First-principles data

[r2SCAN+rVV10] NiSi2 (110) grown on SrBi2Ta2O9 (100) (remark: this method failed a lab check: work of separation): ideal work of separation = 1.61 J m⁻²
[r2SCAN+U] FeVMoO7 (space group P-1), at a temperature of 300 K: κ_lat = 2.0 W/(m K), lattice thermal conductivity κl in the absence of isotopic disorder = 2.0 W/(m K), lattice thermal conductivity including grain-boundary scattering (100 nm grains) = 1.8 W/(m K), lattice thermal diffusivity = 0.92 mm²/s, heat-capacity-weighted anharmonic linewidth (% of frequency) = 3.3
[r2SCAN+rVV10 and r2SCAN] MgCdTe2 (space group Cm): hole-polaron mass m_pol = 0.84 mₑ
[r2SCAN meta-GGA] CaCuSi4O10 (space group P4/ncc), at 300 K: phonon thermal conductivity in the a direction inside one 100 nm grain = 2.6 W/(m K), intragranular κ_lat along the b axis (grain size 100 nm) = 2.6 W/(m K), κL ∥ c (within one 100 nm grain) = 1.1 W/(m K)
[r2SCAN+U, with Tm³⁺ and U = 5 eV] CsTmZnTe3 (space group Cmcm), structure relaxed with r2SCAN+rVV10: theoretical E_gap = 0.8 eV
[r2SCAN+rVV10 with HSE06 band edges] cubic CsPbBr3 (100) deposited on Cs2HgO2 (001) (remark: this method missed its lab check): conduction band discontinuity ΔEc (positive if higher in CsPbBr3) = -0.95 eV
[r2SCAN+rVV10 with HSE06 band edges] ZnGeP2 (101) deposited on CuAlS2 (101), lattice match 2 (remark: this method missed its lab check): valence band discontinuity ΔEv (positive if higher in ZnGeP2) = 0.82 eV, conduction band discontinuity ΔEc (positive if higher in ZnGeP2) = -0.45 eV
[r2SCAN meta-GGA] TlBiP2S6 (space group P21): u_rms(P) along a at 298 K = 0.114 Å, rms vibrational amplitude of P in the b direction at 298 K = 0.119 Å, square root of the c-axis mean-square displacement (MSD) of P at 298 K = 0.115 Å, u_rms(S) along a at 298 K = 0.135 Å, rms vibrational amplitude of S in the b direction at 298 K = 0.144 Å, square root of the c-axis mean-square displacement (MSD) of S at 298 K = 0.133 Å
[r2SCAN meta-GGA] NiPd8Ga2 (space group C2/m): mean atoms-in-molecules (AIM) basin volume for Ni = 11.7 Å3, mean atoms-in-molecules (AIM) basin volume for Pd = 15.7 Å3, mean atoms-in-molecules (AIM) basin volume for Ga = 11.1 Å3
[r2SCAN+rVV10] NiSb (0001) grown on hexagonal Si3N4 (0001) (remark: this method failed a lab check: work of separation): ideal work of separation = 2.10 J m⁻²
[r2SCAN + spin-orbit coupling] Ta5Cr4Fe (space group P4/mmm): MAE/V = -0.24 MJ/m³, MAE = -0.045 meV per magnetic atom
[r2SCAN + spin-orbit coupling] Zr2Fe3Ge (space group P63/mmc): MAE/V = -0.32 MJ/m³, MAE = -0.061 meV per magnetic atom